t-HfO2 (100) slab in vacuum (P42/nmc, 8 cation layers), hkl for a 3.6 × 3.6 × 5.2 Å cell, 1 O_ads (peroxo) per 37 Å² cell per side by r2SCAN+rVV10 (remark: not checked against measurements; it may have no barrier to the lower form; only metastable) -> average Bader charge on the cations of cation plane 1, counting inwards from the surface (mean of the two sides) 2.59 e, average Bader charge on the cations of cation plane 2, counting inwards from the surface (mean of the two sides) 2.65 e, average Bader charge on the cations of cation plane 3, counting inwards from the surface (mean of the two sides) 2.68 e, average Bader charge on the cations of cation plane 4, counting inwards from the surface (mean of the two sides) 2.68 e
supported Ni_4 cluster on bare NiAl(110), most stable structure located, not reacted with the substrate by r2SCAN+rVV10 (remark: this method missed its lab check; a larger cell may hold a lower, longer shape) -> energy released per atom when isolated adatoms aggregate into the cluster (positive if exothermic) 0.34 eV, ΔE for detaching one adatom to infinite separation on the surface 0.60 eV, formation energy per atom with respect to bulk metal 0.86 eV, energy released per atom on forming the adsorbed cluster from free gas-phase atoms (positive if exothermic) 3.98 eV, binding energy relative to separate adsorbed clusters of 2 and 2 atoms (positive if bound) 0.88 eV
clean (111) surface of copper, H2 adsorbed on a full inhibitor layer of iodoethane (bound by EtI → C2H5* + I*; 2.7 per nm²), in-plane cell area 1.48 nm² by optB88-vdW//r2SCAN+rVV10 (remark: r2SCAN+rVV10 missed its lab check on layers' densities and losses) -> molecular ΔE_ads (negative for binding) -0.06 eV
Ru(C2H5)* on Ru(10-11) by rev-vdW-DF2 -> shortest adsorbate-surface Ru-Ru bond length 2.44 Å, ruthenium–carbon bond length in the adsorbate 2.04 Å, r_max(C–H), adsorbate-internal bonds 1.11 Å, intramolecular C–C bond length of the adsorbed species 1.52 Å